Within harmonic transition-state theory on rev-vdW-DF2, the reaction MoH2Cp2* → MoH2(Cp)* + (Cp)* on Mo(110) precovered with 4.6 H per nm² (1.75 nm² cell) (remark: this method missed its lab check on clean surfaces' barriers; an adsorbate's ring lies on the surface, and has nearly left its metal; may be too fast, as any rise to the separated fragments isn't counted) is found to have a log10(k<sub>1</sub>/s⁻¹), forward step, T = 200 °C of 9.8, a log10(k<sub>1</sub>/s⁻¹), forward step, T = 300 °C of 10.4 and a log10(k<sub>1</sub>/s⁻¹), forward step, T = 400 °C of 10.8.

the reaction cyclo[C(CH2CH3)(Si)CHCHCHCH]* → (EtCp)* + Si* on Co/Si-terminated CoSi2(110) was studied in harmonic transition-state theory on r2SCAN+rVV10//rev-vdW-DF2 (remark: the same calculation in rev-vdW-DF2 missed its lab check on barriers), where its log10(k<sub>1</sub>/s⁻¹), forward step, T = 200 °C equals 4.8, its log10(k<sub>1</sub>/s⁻¹), forward step, T = 300 °C equals 6.2, its log10(k<sub>1</sub>/s⁻¹), forward step, T = 400 °C equals 7.2 and its lg(k<sub>rev</sub>/s⁻¹) at 300 °C, site-normalised, unit coverages equals 5.3.

the reaction CHNH* → CNH* + H* on Al/Cu-terminated η2-CuAl(001) (axes b < c < a) was studied in harmonic transition-state theory on r2SCAN+rVV10//rev-vdW-DF2 (remark: the same calculation in rev-vdW-DF2 missed its lab check on barriers), where its log10(k<sub>1</sub>/s⁻¹), forward step, T = 200 °C equals -3.5, its log10(k<sub>1</sub>/s⁻¹), forward step, T = 300 °C equals -0.6, its log10(k<sub>1</sub>/s⁻¹), forward step, T = 400 °C equals 1.5 and its lg(k<sub>rev</sub>/s⁻¹) at 300 °C, site-normalised, unit coverages equals 9.5.

Within harmonic transition-state theory on optB88-vdW//rev-vdW-DF2, the reaction Al(C2H5)3* → Al(C2H5)2* + C2H5* on Al/Ni-terminated NiAl(110) precovered with 3.0 Me-amd per nm² (1.64 nm² cell, Me-amd: N,N'-dimethylacetamidinate) (remark: the same calculation in rev-vdW-DF2 missed its lab check on clean surfaces' barriers; the barrier may be too high, as the path starts above the reactants' lowest state; may be too fast, as any rise to the separated fragments isn't counted) is found to have a log10(k<sub>1</sub>/s⁻¹), forward step, T = 200 °C of -11.6, a log10(k<sub>1</sub>/s⁻¹), forward step, T = 300 °C of -8.0, a log10(k<sub>1</sub>/s⁻¹), forward step, T = 400 °C of -5.6 and a log10 γ (reaction probability per gas-phase collision with the surface, no blocking by the layer, 300 °C) of -18.9.

the reaction Al(hfac)(CH3)* → Al(hfac)* + CH3* on Rh(100) (hfac: hexafluoroacetylacetonate) was studied in harmonic transition-state theory on RPBE//rev-vdW-DF2, where its log10(k<sub>1</sub>/s⁻¹), forward step, T = 200 °C equals 3.1, its log10(k<sub>1</sub>/s⁻¹), forward step, T = 300 °C equals 4.6, its log10(k<sub>1</sub>/s⁻¹), forward step, T = 400 °C equals 5.7 and its lg(k<sub>rev</sub>/s⁻¹) at 300 °C, site-normalised, unit coverages equals 11.1.

the reaction CH<sub>2</sub>CH* → CH<sub>2</sub>* + CH* on Mo/Si-terminated tetragonal MoSi<sub>2</sub>(110) was studied in harmonic transition-state theory on RPBE//rev-vdW-DF2, where its log10(k<sub>1</sub>/s⁻¹), forward step, T = 200 °C equals 2.8, its log10(k<sub>1</sub>/s⁻¹), forward step, T = 300 °C equals 4.5, its log10(k<sub>1</sub>/s⁻¹), forward step, T = 400 °C equals 5.8 and its lg(k<sub>rev</sub>/s⁻¹) at 300 °C, site-normalised, unit coverages equals -0.7.

Within harmonic transition-state theory on optB88-vdW//rev-vdW-DF2, the reaction Ir(CH2CHCHCH2)(Cp)* + O* → Ir(CH2CHCCH2)(Cp)* + OH* on Ir(211) precovered with 7.7 O per nm² (1.82 nm² cell) (remark: the same calculation in rev-vdW-DF2 missed its lab check on clean surfaces' barriers; may be too fast, as any rise to the separated fragments isn't counted) is found to have a log10 of the forward reaction rate per site in s⁻¹ at unit coverages and 200 °C of 1.1, a log10 of the forward reaction rate per site in s⁻¹ at unit coverages and 300 °C of 3.3 and a log10 of the forward reaction rate per site in s⁻¹ at unit coverages and 400 °C of 4.8.

Within harmonic transition-state theory on optB88-vdW//rev-vdW-DF2, hydrogen transfer from adsorbed Si<sub>3</sub>H<sub>8</sub> to the Si-terminated HfSi(210) surface (b < c < a setting) to form adsorbed SiH<sub>3</sub>SiHSiH<sub>3</sub> (remark: the same calculation in rev-vdW-DF2 missed its lab check on barriers; an adsorbate has partly split; the barrier may be too low, as DFT didn't follow the whole path) is found to have a log10(k<sub>1</sub>/s⁻¹), forward step, T = 200 °C of 7.5, a log10(k<sub>1</sub>/s⁻¹), forward step, T = 300 °C of 8.7 and a log10(k<sub>1</sub>/s⁻¹), forward step, T = 400 °C of 9.5.

the reaction Ru(CH2CHCHCH2)(CO)3* → Ru(CO)3* + CH2CHCHCH2* on Ru(0001) precovered with 1.9 CH2CHCHCH2 per nm² (1.59 nm² cell) was studied in harmonic transition-state theory on rev-vdW-DF2 (remark: this method missed its lab check on clean surfaces' barriers; a ligand is bound by another atom than usual; may be too fast, as any rise to the separated fragments isn't counted), where its log10(k<sub>1</sub>/s⁻¹), forward step, T = 200 °C equals 2.3, its log10(k<sub>1</sub>/s⁻¹), forward step, T = 300 °C equals 4.2 and its log10(k<sub>1</sub>/s⁻¹), forward step, T = 400 °C equals 5.5.

Within harmonic transition-state theory on r2SCAN+rVV10//rev-vdW-DF2, the surface reaction CCHCH<sub>2</sub>CHC(ads) + O(ads) → CCHCHCHC(ads) + OH(ads) on Pt(111) (remark: the same calculation in rev-vdW-DF2 missed its lab check on barriers; may include the slab's own magnetism) is found to have a log10 of the forward reaction rate per site in s⁻¹ at unit coverages and 200 °C of -3.5, a log10 of the forward reaction rate per site in s⁻¹ at unit coverages and 300 °C of -0.6, a log10 of the forward reaction rate per site in s⁻¹ at unit coverages and 400 °C of 1.5 and a lg(k<sub>rev</sub>/s⁻¹) at 300 °C, site-normalised, unit coverages of 1.2.

the reaction Hf(HN(CH3)2)(N(CH3)2)2N* → Hf(N(CH3)2)2N* + HN(CH3)2* on Hf/N-terminated HfN(100) was studied in harmonic transition-state theory on optB88-vdW//rev-vdW-DF2 (remark: the same calculation in rev-vdW-DF2 missed its lab check on barriers; no saddle, and the path may rise further), where its log10(k<sub>1</sub>/s⁻¹), forward step, T = 200 °C equals 3.8, its log10(k<sub>1</sub>/s⁻¹), forward step, T = 300 °C equals 5.7, its log10(k<sub>1</sub>/s⁻¹), forward step, T = 400 °C equals 7.0 and its lg(k<sub>rev</sub>/s⁻¹) at 300 °C, site-normalised, unit coverages equals 6.3.

Within harmonic transition-state theory on r2SCAN+rVV10//rev-vdW-DF2, the reaction AlH(Me-amd)* → Al(Me-amd)* + H* on Al/Ru-terminated RuAl(110) (Me-amd: N,N'-dimethylacetamidinate) (remark: the same calculation in rev-vdW-DF2 missed its lab check on barriers; the slab's lower magnetic state isn't used) is found to have a log10(k<sub>1</sub>/s⁻¹), forward step, T = 200 °C of 11.6, a log10(k<sub>1</sub>/s⁻¹), forward step, T = 300 °C of 11.9 and a log10(k<sub>1</sub>/s⁻¹), forward step, T = 400 °C of 12.2.

the loss of CH<sub>2</sub>CHCH<sub>2</sub> from Al(CH<sub>3</sub>CH(CH<sub>2</sub>)CH<sub>3</sub>)(CH<sub>2</sub>CHCH<sub>2</sub>)* to give Al(CH<sub>3</sub>CH(CH<sub>2</sub>)CH<sub>3</sub>)* and CH<sub>2</sub>CHCH<sub>2</sub>* on the Al-terminated (10-11) surface of Ni<sub>2</sub>Al<sub>3</sub> was studied in harmonic transition-state theory on optB88-vdW//rev-vdW-DF2 (remark: the same calculation in rev-vdW-DF2 missed its lab check on barriers; the saddle has no imaginary mode on a rigid slab; the barrier may be too low, as DFT didn't follow the whole path), where its log10(k<sub>1</sub>/s⁻¹), forward step, T = 200 °C equals 11.5, its log10(k<sub>1</sub>/s⁻¹), forward step, T = 300 °C equals 11.6, its log10(k<sub>1</sub>/s⁻¹), forward step, T = 400 °C equals 11.7 and its lg(k<sub>rev</sub>/s⁻¹) at 300 °C, site-normalised, unit coverages equals 5.7.

Within harmonic transition-state theory on RPBE//rev-vdW-DF2, the reaction Al(CH3)I* → AlI* + CH3* on Al/Cu-terminated θ-CuAl2(101) is found to have a log10(k<sub>1</sub>/s⁻¹), forward step, T = 200 °C of 4.2, a log10(k<sub>1</sub>/s⁻¹), forward step, T = 300 °C of 5.5, a log10(k<sub>1</sub>/s⁻¹), forward step, T = 400 °C of 6.4 and a lg(k<sub>rev</sub>/s⁻¹) at 300 °C, site-normalised, unit coverages of 5.9.